DFT results

Formula & Space group & Case & Method & Result \\
\hline
MgO3V & Cmcm, No. 63 & temperature: 300, mass of: O, mass: 64.0 & Boltzmann equation in r2SCAN+U, with O's mass set to 64 & mean relative phonon linewidth at 300 K (BTE, r2SCAN+U, one element's mass changed) 1.47 %; interband tunnelling share of the lattice thermal conductivity at 300 K (Boltzmann equation, r²SCAN+U, modified mass for one element) 2.51 %; proportion of heat-carrying phonon scattering caused by 4-phonon interactions at 300 K (Peierls-Boltzmann equation, r2SCAN with a Hubbard U correction, one element assigned a different mass) 25.0 %; κ-weighted median phonon MFP at 300 K with mass substitution on one element (Boltzmann transport, r2SCAN with Hubbard U) 15.5 nm \\
Ca3Li5Zn2 & P4/mbm, No. 127 & - & r²SCAN & ΔH_f -0.09 eV per atom \\